DFT results

TbCuTe2 in P3m1 was studied in rev-vdW-DF2, where its formation enthalpy equals -0.88 eV atom⁻¹. Within GLLB-SC, Sb2AsS2 in C2/m is found to have a band gap calculated with the GLLB-SC functional of 0.46 eV. Within r2SCAN, YNiCu in Pmma is found to have a meta-GGA (r2SCAN) adsorption energy for *H of -0.736 eV. Within BEEF-vdW, on RPBE's structures, the (112) facet of D022 TaAl3 in No. 139 is found to have an adsorption energy ΔE_O calculated with the BEEF-vdW functional of -1.89 eV. La2Y2O in No. 123 was studied in r2SCAN, where its bulk elastic modulus equals 51 GPa. Zr7RuMo8O32 in No. 121 was studied in r²SCAN+U, where its total magnetic moment per atom equals 0.33 μB/atom. beta-Mg2P2O7 was studied in HSE06, where its theoretical band-gap energy equals 7.49 eV. CaSi2B2O8 in No. 62 was studied in r2SCAN, where its formation enthalpy equals -2.99 eV atom⁻¹. Within PBEsol, Zr4TiSiSb2 in No. 140 is found to have a bulk elastic modulus of 131 GPa. Within r²SCAN+U, MgMn3O4 in No. 221 is found to have a total magnetic moment per atom of 0.00 μB/atom. antiperovskite Ca3SbN (gap: HSE06, wavelength: 589, thickness: 500) was studied in r²SCAN with independent particles and HSE06's gap, where its spread in the absorption edge across light polarizations equals 0.00 eV, its α at λ = 589 nm equals 5.24 per μm, its theoretical maximum solar cell efficiency for a film 500 nm thick equals 31.6 % and its high-frequency dielectric constant ε_∞ in the independent-particle approximation equals 8.11. Within r²SCAN+rVV10, Ca2TeS in No. 122 is found to have a V/N of 31.2 Å^3/atom.